{"formula": "dissociation of adsorbed N2H4 into 2 adsorbed NH2 on Mo(110) at a Cl precoverage of 8.9 nm⁻²", "case": "1.12 nm² of surface per periodic cell", "xc": "harmonic transition-state theory on rev-vdW-DF2", "remark": "this method missed its lab check on clean surfaces' barriers; the layer rearranges into a higher form than its reference, and a lower one may exist", "log10 of the forward rate constant in s⁻¹ at 200 °C": 6.7, "log10 of the forward rate constant in s⁻¹ at 300 °C": 7.9, "log10 of the forward rate constant in s⁻¹ at 400 °C": 8.8, "log10 of the reverse rate constant in s⁻¹ at 300 °C, per site at unit coverages": -8.0}
{"formula": "the reaction CO2* → CO* + O* on Ru(10-11)", "xc": "harmonic transition-state theory on RPBE//rev-vdW-DF2", "remark": "the reactant is unbound in this method, so this means little", "log10 of the forward rate constant in s⁻¹ at 200 °C": 12.7, "log10 of the forward rate constant in s⁻¹ at 300 °C": 12.9, "log10 of the forward rate constant in s⁻¹ at 400 °C": 13.0}
{"formula": "the reaction CH2C(O)CHNCHO* → OCHNCHCO* + CH2* on Cu(111)", "xc": "harmonic transition-state theory on rev-vdW-DF2", "remark": "this method missed its lab check on barriers", "log10 of the forward rate constant in s⁻¹ at 200 °C": -0.5, "log10 of the forward rate constant in s⁻¹ at 300 °C": 2.0, "log10 of the forward rate constant in s⁻¹ at 400 °C": 3.7, "log10 of the reverse rate constant in s⁻¹ at 300 °C, per site at unit coverages": 12.1}
{"formula": "the reaction CH3CHCH2* → CH2CHCH2* + H* on Rh(211)", "xc": "harmonic transition-state theory on r²SCAN+rVV10//rev-vdW-DF2", "remark": "the same calculation in rev-vdW-DF2 missed its lab check on barriers; the slab's lower magnetic state isn't used", "log10 of the forward rate constant in s⁻¹ at 200 °C": 12.1, "log10 of the forward rate constant in s⁻¹ at 300 °C": 12.2, "log10 of the forward rate constant in s⁻¹ at 400 °C": 12.3, "log10 of the reverse rate constant in s⁻¹ at 300 °C, per site at unit coverages": 6.6, "reactive sticking coefficient at 300 °C (log10)": 0.0}
{"formula": "scission of surface-bound CHCCH into surface-bound CHC and CH on Ir(111)", "xc": "harmonic transition-state theory on optB88-vdW//rev-vdW-DF2", "remark": "the same calculation in rev-vdW-DF2 missed its lab check on barriers", "log10 of the forward rate constant in s⁻¹ at 200 °C": 0.1, "log10 of the forward rate constant in s⁻¹ at 300 °C": 2.4, "log10 of the forward rate constant in s⁻¹ at 400 °C": 4.0, "log10 of the reverse rate constant in s⁻¹ at 300 °C, per site at unit coverages": 1.1}